[PBEsol+D3] Ba3SiS4O (No. 160), 0.5 GPa: volume = 26.6 Å³/atom
[r²SCAN] Au2AgSb (No. 47): volume = 21.7 Å³/atom
[MACE-MPA-0+D3(BJ) (machine-learned potential)] C8H6Se2 (No. 14), lattice fixed to that of C8H6S2: softest optical mode frequency at q = 0 (negative if unstable) = 34.72 cm^-1
[r²SCAN] IrCo5 (No. 123), biaxially strained by -1% in the (001) plane: D(E) averaged from about 0.2 eV below to about 0.2 eV above EF = 0.833 states/eV per atom, spin polarization P close to the Fermi level = -58.49 %, max. atomic spin moment ms = 1.999 μB
[MACE-MPA-0 (machine-learned potential)] Ni3Ag6In2 (C2/m): heat of formation = 0.09 eV/atom
[r²SCAN] SrPd2AsP3 (Imm2): computed energy band gap = 0.00 eV
[PBE0@PBE] Hg3Mg5S7Se (P3m1), +2% biaxial strain in the (0001) plane, other dimensions held: computed energy band gap = 2.13 eV
[PET-OMAD-S (machine-learned potential)] Li3AsO4 (P-43n), -3% biaxial strain in the (001) plane: volume = 9.9 Å³/atom
[r²SCAN] AgPd2PtMg4 (No. 166): reflectance (589 nm) = 70.21 %, n at 589 nm = 1.139, k at 589 nm = 3.273, k at 193 nm = 1.303
[r²SCAN] NbMoTiO6 (No. 163) (remark: not the ground state; doubtful): harmonic average of the effective mass of holes over crystal directions = 1.707 m_0
[r²SCAN] Al2Rh4MnCr (No. 123): elastic constant C13 = 156.9 GPa, elastic constant C33 = 302.6 GPa, elastic constant C44 = 130.3 GPa, max. atomic spin moment ms = 3.937 μB, orbital part of the moment on the most strongly magnetic element = 0.018 μB, ν (Hill average) = 0.282
[mBEEF] GaZn3Au4Ba2 (No. 115), biaxially strained by +1.5% in the (001) plane: D(E) averaged from about 0.2 eV below to about 0.2 eV above EF = 0.371 states/eV per atom
[vdW-DF-C09] chloranil (C6Cl4O2), 1.5 GPa: computed smallest direct gap = 1.009 eV
[vdW-DF2] Ag6AsPS6 (No. 146): volume = 24.9 Å³/atom
[HSE06] Ga5Tl3C6 (No. 6): D(E) averaged from about 0.4 eV below to about 0.4 eV above EF = 0.107 states/eV per atom
[AM05+U] NiSr3O4 (No. 221), lattice fixed to that of Sr3PbO4: net magnetization = 0.25 Bohr magnetons per atom